Computed values

- tetragonal lithium thioantimonate (I-42m, #121), temperature: 300, doping: 19: r2SCAN N_v*K* for 10¹⁹ holes/cm³ at room temperature 8.4, peak thermoelectric power factor (PF) for holes at room temperature with a constant relaxation time of 10 fs 43.0 μW/(cm K²), peak thermoelectric power factor (PF) for holes along the most favourable axis at room temperature with a constant relaxation time of 10 fs 49.3 μW/(cm K²), p-type power factor anisotropy at room temperature (best-axis peak over worst-axis value at the same doping) 1.2
- rhombohedral B2 H1 Ti2 (R-3m, #166), ISPIN = 1: r2SCAN cell volume per atom 8.9 Å^3/atom
- hexagonal Cd1 K6 Te4 (P63mc, #186): r2SCAN+rVV10 low-frequency dielectric constant 7.1
- B2 RhBe: isotropic Eliashberg theory in PBEsol isotropic Eliashberg T_c 0.2 K